First-principles data

Compound; Space group; Case; Theory; Remark; Result
tetragonal V2Rh9Al; P4/mmm; Zn_{Al}, 1 in 4; HSE06; -; density of states within about 0.4 eV of the Fermi level 0.512 states/eV per atom
tetragonal triuranium silicide; I4/mcm; Ge_{Si}, 25% Ge; LDA+SOC; -; density of states within about 0.4 eV of the Fermi level 2.213 states/eV per atom
V2Mn3CoSi2; R3m; neutral V vacancy (next to 1 Co and 7 Mn), 32-atom cell; r²SCAN; doubtful; "density of states within about 0.4 eV of the Fermi level 0.420 states/eV per atom; spin polarisation near the Fermi level -86.76 %; net spin moment of the cell 5 μB; largest spin moment on one atom 2.194 μB"
tetragonal CuAl4; I4/mmm; O_{i}⁰, 25-atom cell; LDA+U; doubtful: the k-mesh, or the interpolation on it, may be too coarse; density of states within about 0.4 eV of the Fermi level 0.313 states/eV per atom
B2 TiRu; -; Cu_{Ti}, 25% Cu; MS2; -; density of states within about 0.4 eV of the Fermi level 0.662 states/eV per atom
orthorhombic nickel bismuthide; Cmcm; Al_{Ni}, 1 in 12; BEEF-vdW; -; density of states within about 0.4 eV of the Fermi level 0.631 states/eV per atom
orthorhombic AgCu3Al12; Fmmm; -; vdW-DF-cx; -; density of states within about 0.4 eV of the Fermi level 0.286 states/eV per atom
monoclinic Ru5Rh; C2/m; V_{Ru}⁰ (site 5 of 5), 36-atom cell; PBEsol; -; density of states within about 0.4 eV of the Fermi level 0.939 states/eV per atom
Nb3Si5C8; P3m1; -; BEEF-vdW; -; density of states within about 0.4 eV of the Fermi level 0.351 states/eV per atom
trigonal HfPtGe; P31m; Ir_{Pt}, 1 in 9; r2SCAN+SOC; doubtful: the cells may differ in a second way, such as a distortion that only some of them made, so their differences needn't come from the stated change; density of states within about 0.4 eV of the Fermi level 0.333 states/eV per atom
Fe2CoPt3Ni2; Pmmm; neutral Co-on-Pt antisite (next to 4 Fe, 4 Ni and 4 Pt), 32-atom cell; PBEsol; -; "density of states within about 0.4 eV of the Fermi level 0.812 states/eV per atom; spin polarisation near the Fermi level -38.05 %; net spin moment of the cell 42.19 μB; largest spin moment on one atom 3.017 μB"
monoclinic Pt2NiCu2Al7; Cm; Au_{Cu} (next to 8 Al), 25% Au; AM05; -; density of states within about 0.4 eV of the Fermi level 0.414 states/eV per atom
tetragonal ScTi2Ga4; I4/mmm; Sc_{Ga}⁰, 28-atom cell; PBEsol; -; density of states within about 0.4 eV of the Fermi level 0.829 states/eV per atom
rhombohedral Co3Pd2CuSe8; R3m; Pt_{Pd} (4-fold site), 1 in 4; PBEsol; -; density of states within about 0.4 eV of the Fermi level 0.472 states/eV per atom
Sc2Zr3Zn2; R3m; -; HSE06; -; density of states within about 0.4 eV of the Fermi level 0.466 states/eV per atom
TaNbC; P3m1; -; PBEsol; -; "density of states within about 0.4 eV of the Fermi level 0.380 states/eV per atom; shear modulus (Hill average) 127.1 GPa; Young's modulus (Hill average) 326.7 GPa; elastic constant C11 463.0 GPa; elastic constant C12 157.9 GPa; elastic constant C13 138.6 GPa"